Calculated properties

The initial uptake of bis(N,N'-diisopropylacetamidinato)cobalt with no inhibitor on clean Cu(111) vs. methylated amorphous SiO2 as a proxy for SiOCH, with Si-CH3 and OH densities of 2.8 and 1.4 nm⁻² (precursor at 10 Pa) was studied in transition-state theory on r²SCAN+rVV10 (no better than guessing on published processes) (remark: this method missed its lab check on sticking probabilities; first steps on ideal surfaces, not a film's selectivity; one patch of a glass that a learned potential made; the slab may have a lower form; this approach missed its lab check on selectivity; uptake on Cu(111) may be too high), where its log10[uptake rate on Cu(111) / uptake rate on SiOCH] at 150 °C equals 0.0, its log10[uptake rate on Cu(111) / uptake rate on SiOCH] at 250 °C equals 0.4 and its log10[uptake rate on Cu(111) / uptake rate on SiOCH] at 350 °C equals 1.4.